DFT results

Calculations on Zr6FeGa2 intermetallic (#189) with r2SCAN yield a ΔHf of -0.36 eV per atom.
Calculations on Sc4Ta2BC3 (#1) with PET-OMat-S (machine-learned potential) yield a ΔHf of -0.52 eV per atom.
Calculations on indium nitride (InN) with r2SCAN+rVV10 (remark: doubtful: it includes the strain energy of another functional's geometry) yield a ΔHf of -0.15 eV per atom. Experimentally, it has a formation enthalpy of -4.8 kcal/mol (298 K).
With PET-OMAD-S (machine-learned potential), we obtain for zirconium tungsten molybdenum sulfide (ZrW2MoS8) (#25) (remark: doubtful: it includes the strain energy of another functional's geometry) a ΔHf of -0.99 eV per atom.